First-principles data

compound  theory  closest atomic contact across the interface [Å]  interfacial dipole shift [eV]
Cmcm CaAg(111)/Cmc21 Mg2PN3(100) interface  r²SCAN+rVV10  2.32  1.45